Computed values

compound; symmetry; method; calculated direct gap Eg,dir [eV]
BaYLiS3; P2_1/m, monoclinic; GW (G₀W₀@PBE); 3.121